{"compound": "Cu₂LiY₂", "space_group": "P4/mbm, No. 127", "system": "at p = 4 GPa", "method": "mBEEF", "remark": "doubtful", "density of states within about 0.2 eV of the Fermi level [states/eV per atom]": 0.784}
{"compound": "AlIr₃", "space_group": "I4/mcm, No. 140", "system": "(001) in-plane biaxial strain of -1%", "method": "DFT (PBEsol)", "density of states within about 0.2 eV of the Fermi level [states/eV per atom]": 0.744, "energy relative to the unstrained cell [meV/atom]": 4.023, "mean in-plane stress, positive in tension [GPa]": -5.041}